Calculated properties

When the neutral nitrogen vacancy (V_N) (site 2 of 8) in Ge5SiN8 (space group Pm, #6) (28-atom supercell, elemental reference states) is calculated with r2SCAN meta-GGA (remark: doubtful: it includes the strain energy of another functional's geometry), the formation energy is 3.98 eV.
We ran SevenNet-l3i5 (machine-learned potential) on a neutral titanium-on-calcium antisite defect (Ti_Ca) in SrCaTi2O6 (space group I-42m, #121) (40-atom supercell, elemental reference states) and found that its formation energy is 2.57 eV.